Simulation summary

crystal, space group, system, functional, remark, workfunction [eV]
TaVMoC2, R3m, "(11-20) surface, 9.1 Å film", DFT-PBEsol, -, 3.99
UCuAs2, P4/nmm, "(100) surface, 5.9 Å film", hybrid DFT (HSE06), doubtful, 3.93
LaCu2GaSn, P4/nmm, "(100) surface, 6.6 Å film", DFT-PBEsol, "doubtful: the cells may differ in a second way, such as a distortion that only some of them made, so their differences needn't come from the stated change", 3.91
ScMo5, Cmmm, "(010) surface, 9.6 Å film", DFT (r2SCAN), -, 3.85
Cu7Al(11-20), R-3m, 6.4 Å thick film, SOGGA, -, 4.36
Mg8Bi(100), I4/mmm, 9.7 Å thick film, DFT (r2SCAN), -, 3.57
V2Se3(010), Cm, 5.2 Å thick film, DFT (r2SCAN), "doubtful: the cells may be in different spin or electronic states, so their differences needn't come from the stated change", 4.93
Fe5Co3Pd2(110), P4/mmm, 7.7 Å thick film, DFT (r2SCAN), -, 4.65